Crystal  Symmetry  System  Functional  Remark  Result
AlGaZnSe4  I-4  calculated at 300 K  DFT (r2SCAN)  -  lattice thermal conductivity within one 100 nm grain (a) 5.0 W/(m K); lattice thermal conductivity within one 100 nm grain (b) 5.0 W/(m K); lattice thermal conductivity within one 100 nm grain (c) 3.7 W/(m K)
CuMgP4O12  C2/c  -  DFT (r2SCAN)  -  rms displacement along one axis at 298 K (Cu) 0.079 Å; rms displacement along one axis at 298 K (Mg) 0.082 Å; rms displacement along one axis at 298 K (P) 0.074 Å; rms displacement along one axis at 298 K (O) 0.102 Å
rubidium iodate  R3m  -  DFT (r2SCAN)  -  vibrational free energy (50 K) 50 meV/atom; vibrational free energy (100 K) 45 meV/atom; vibrational free energy (200 K) 25 meV/atom; vibrational free energy (298 K) -5 meV/atom; vibrational free energy (600 K) -132 meV/atom; vibrational free energy (1000 K) -358 meV/atom
chalcopyrite silver selenogallate  -  -  HSE06 with spin–orbit coupling  -  undoped Seebeck coefficient (a, 900 K) -563 μV/K; undoped Seebeck coefficient (c, 900 K) -566 μV/K
CuBiO2  C2/m  conduction-band electrons  HSE06 with spin–orbit coupling  -  Seebeck coefficient at 300 K (doping 1e+18 per cm³) -391 μV/K; Seebeck coefficient at 300 K (doping 1e+19 per cm³) -202 μV/K; Seebeck coefficient at 300 K (doping 1e+20 per cm³) -63 μV/K
Ba2Bi2S5  C2/m  -  r²SCAN+rVV10  -  rms displacement along one axis at 0 K (Ba) 0.043 Å; rms displacement along one axis at 0 K (Bi) 0.037 Å; rms displacement along one axis at 0 K (S) 0.059 Å
La2NTeF  I-4m2  -  DFT (r2SCAN)  -  refractive indices for light polarised (across c) 2.685; refractive indices for light polarised (along c) 2.549
Ca3AsN  Pnma  holes  HSE06 with spin–orbit coupling  -  Seebeck coefficient at 300 K (doping 1e+18 per cm³) 417 μV/K; Seebeck coefficient at 300 K (doping 1e+19 per cm³) 233 μV/K; Seebeck coefficient at 300 K (doping 1e+20 per cm³) 96 μV/K; Seebeck coefficient at 300 K (doping 1e+21 per cm³) 34 μV/K
barium magnesium tantalum oxide  P-3m1  -  DFT (r2SCAN)  -  rms displacement at 298 K (O, c) 0.081 Å; rms displacement at 298 K (O, perpendicular to c) 0.081 Å
mozartite CaMnSiO5H  -  -  r²SCAN+U and HSE06  -  largest longitudinal e 0.05 C/m²; largest longitudinal d 0.5 pC/N; largest shear d 1.8 pC/N; size of hydrostatic d 0.0 pC/N; largest longitudinal g 5.6 mV m/N; largest thickness coupling k2 0.0 %
Zn2MgBaF8  P-1  p-type carriers  r²SCAN with spin–orbit coupling  -  Seebeck coefficient at 600 K (doping 1e+18 per cm³) 826 μV/K; Seebeck coefficient at 600 K (doping 1e+19 per cm³) 628 μV/K; Seebeck coefficient at 600 K (doping 1e+20 per cm³) 430 μV/K; Seebeck coefficient at 600 K (doping 1e+21 per cm³) 235 μV/K
Ga3CuAs2Se2  P-4m2  p-type carriers  HSE06 with spin–orbit coupling  -  Seebeck coefficient at 900 K (doping 1e+18 per cm³) 624 μV/K; Seebeck coefficient at 900 K (doping 1e+19 per cm³) 462 μV/K; Seebeck coefficient at 900 K (doping 1e+20 per cm³) 272 μV/K; Seebeck coefficient at 900 K (doping 1e+21 per cm³) 120 μV/K
Ga2TeS4  I4/m  at 600 K  r²SCAN+rVV10  -  lattice thermal conductivity within one 100 nm grain (a) 2.0 W/(m K); lattice thermal conductivity within one 100 nm grain (b) 2.0 W/(m K); lattice thermal conductivity within one 100 nm grain (c) 2.5 W/(m K)
CuAg2AsSe4  I-4  p-type carriers  r²SCAN with spin–orbit coupling  The undoped crystal's own electrons and holes change the coefficient by 10 μV/K or more up to 10¹⁹ per cm³ at 300 K, up to 10²⁰ at 600 K and up to 10²⁰ at 900 K, and the second set's often at heavier doping and lower temperature too. Those values, of which some even have their sign reversed, hang on the gap, and on giving electrons and holes the same relaxation time. r2SCAN can close a real gap. HSE06 gives these bands a gap of 0.41 eV  Seebeck coefficient at 900 K (doping 1e+18 per cm³) 1 μV/K; Seebeck coefficient at 900 K (doping 1e+19 per cm³) 12 μV/K; Seebeck coefficient at 900 K (doping 1e+20 per cm³) 110 μV/K; Seebeck coefficient at 900 K (doping 1e+21 per cm³) 142 μV/K
ordered BaTe0.25Se0.75  Pmmm  calculated at 600 K  r²SCAN+rVV10  -  lattice thermal conductivity 2.2 W/(m K); isotopically pure lattice thermal conductivity 2.2 W/(m K); lattice thermal conductivity in 100 nm grains 1.7 W/(m K); lattice thermal diffusivity 2.0 mm²/s; isochoric heat capacity 1.09 MJ/(m³ K); heat capacity weighted anharmonic linewidth percent of frequency 3.5
NiHf2S4  Cm  at 600 K  DFT (r2SCAN)  -  frequency below which heat is carried in 100 nm grains (50%) 56 cm-1; frequency below which heat is carried in 100 nm grains (90%) 107 cm-1